Computed values

r²SCAN gives an O atom (neighbours Ga at 1.84 Å (which has 4 O), Ga at 1.86 Å (3 O), Zn at 1.91 Å (4 O); 2.99 Å from the defect) at an O vacancy with one H 3.6 Å away (charge 0; as H on metal; the missing O was bonded to 1 In, 2 Ga and 1 Zn; the metals nearest to the vacant site are Ga at 1.8 Å, Zn at 2.7 Å, Ga at 3.0 Å, Ga at 3.4 Å and Ga at 3.7 Å) in low-density a-InGaZnO₄ model with ρ = 4.75 g·cm⁻³ (remark: not checked against measurements; a learned potential made the glass; this form is never the stable one in HSE06) an A_iso(¹⁷O) of -95.0 MHz, a ¹⁷O HFC tensor principal value of least magnitude of -81.0 MHz, an intermediate-magnitude principal component of the oxygen-17 hyperfine interaction of -82.0 MHz and a largest-magnitude principal value of the ¹⁷O hyperfine tensor of -121 MHz.